{"compound": "wurtzite AlN", "space_group": "P6_3mc", "system": "native N interstitial neighboring Ge incorporated on the Al sublattice (N_{i}–Ge_{Al}), charge -1, spin 1/2, about Cs symmetry, nucleus: N with 4 Al at 1.87 to 1.90 Å, 3.24 Å from the atom with the most spin", "method": "HSE06", "remark": "this charge is never the stable one", "principal ¹⁴N hyperfine value (smallest in size) [MHz]": 8.54, "principal ¹⁴N hyperfine value (middle in size) [MHz]": 8.59, "principal ¹⁴N hyperfine value (largest in size) [MHz]": 12.0, "core-polarization part of the isotropic ¹⁴N hyperfine coupling [MHz]": -0.79}